Simulation summary

According to DFT (PBEsol), a neutral Ge-on-Sn antisite (site 4 of 4) in Sn4GeSeTe4 (Cm) (30-atom cell) has an avg. 1NN radial relaxation around the defect (+ outward, − inward) of -0.098 angstrom and a maximum host-atom displacement of 0.122 angstrom.
At the DFT (PBEsol) level, a neutral Vac_Zn center in tetragonal PbZnO2 (P4/nmm) (32-atom cell) shows an avg. 1NN radial relaxation around the defect (+ outward, − inward) of 0.133 angstrom and a maximum host-atom displacement of 0.223 angstrom.
According to DFT (PBEsol), a neutral P_As center (next to 2 Al and 2 Ga) in triclinic GaAl3P2As2 (P1) (32-atom cell) has an avg. 1NN radial relaxation around the defect (+ outward, − inward) of -0.066 angstrom and a maximum host-atom displacement of 0.070 angstrom.
According to PBE+D3(BJ), a neutral Mo vacancy (site 1 of 2) in Mo2Ta2S7Se (P3m1) (36-atom cell) has an avg. 1NN radial relaxation around the defect (+ outward, − inward) of 0.028 angstrom and a maximum host-atom displacement of 0.326 angstrom.
At the r2SCAN meta-GGA level, a neutral Vac_N center in orthorhombic Al3NPAs (Imm2) (30-atom cell) shows an avg. 1NN radial relaxation around the defect (+ outward, − inward) of 0.182 angstrom and a maximum host-atom displacement of 0.293 angstrom.
At the rev-vdW-DF2 level, a neutral Te_Sb center in trigonal ScGe2SbTe5 (P3m1) (36-atom cell) shows an avg. 1NN radial relaxation around the defect (+ outward, − inward) of 0.058 angstrom and a maximum host-atom displacement of 0.106 angstrom.
According to DFT (PBEsol), a neutral Vac_Hf center (site 2 of 2) in orthorhombic ordered Hf0.75Zr0.25O2 (Pmm2) (24-atom cell) has an avg. 1NN radial relaxation around the defect (+ outward, − inward) of 0.136 angstrom and a maximum host-atom displacement of 0.177 angstrom.
At the DFT (PBEsol) level, a neutral Vac_N center in cubic ordered Ga0.25Al0.75N (P-43m) (32-atom cell) shows an avg. 1NN radial relaxation around the defect (+ outward, − inward) of -0.026 angstrom and a maximum host-atom displacement of 0.059 angstrom.
According to DFT (PBEsol), a neutral Se_Hg center in orthorhombic CdHgSSe (Pmm2) (32-atom cell) has an avg. 1NN radial relaxation around the defect (+ outward, − inward) of -0.010 angstrom and a maximum host-atom displacement of 0.262 angstrom.
At the DFT (PBEsol) level, a neutral Vac_O center (site 4 of 5) in monoclinic SiO2 (C2) (36-atom cell) shows an avg. 1NN radial relaxation around the defect (+ outward, − inward) of -0.277 angstrom and a maximum host-atom displacement of 0.314 angstrom.
According to rev-vdW-DF2, a neutral Te_Sb center in trigonal GeBi2Sb2Te7 (P-3m1) (36-atom cell) has an avg. 1NN radial relaxation around the defect (+ outward, − inward) of 0.018 angstrom and a maximum host-atom displacement of 0.051 angstrom.
According to PBE+D3(BJ), a neutral S_W center in trigonal WMoS2Se2 (P3m1) (24-atom cell) has an avg. 1NN radial relaxation around the defect (+ outward, − inward) of 0.080 angstrom and a maximum host-atom displacement of 0.140 angstrom.